DFT results

monoclinic ZrO2, interstitial nitrogen atom (N_i)
functional: r²SCAN with HSE06 band edges
remark: a lower state may be missing; a charge may not be stable; the host's gap may be too narrow
E(0/+) - E_VBM: 2.39 eV
E_CBM - E(0/+): 2.82 eV
E(-/0) - E_VBM: 2.52 eV
E_CBM - E(-/0): 2.69 eV

COOH(a) → CO2(a) + H(a) on NiSi(111)-Ni/Si
functional: RPBE//rev-vdW-DF2
reaction barrier measured from the adsorbed reactant: 0.77 eV

fragmentation of adsorbed SiBr2N(CH3)2 into N(CH3)2 and SiBr2 adspecies on Si-terminated TiSi2(111), Strukturbericht C54
functional: harmonic transition-state theory on rev-vdW-DF2
remark: this method missed its lab check on barriers
log10 of the forward rate constant in s⁻¹ at 200 °C: 7.0
log10 of the forward rate constant in s⁻¹ at 300 °C: 8.2
log10 of the forward rate constant in s⁻¹ at 400 °C: 9.0
common logarithm of the rate constant of the back reaction in s⁻¹ per site, at 300 °C and unit coverages: 10.4

doubly H-occupied O vacancy in amorphous In2O3
functional: DD-PBE0
remark: a learned potential made the glass; not checked against measurements; in r2SCAN it would probably ionise first at some sites
SD across sites of the lowest single-hop Ea (2 M–H → M–H + OH, charge state 0): 0.20 eV
spread (1σ) over sites in the smallest single-hop diffusion barrier of H among the cations, charge state 0: 0.46 eV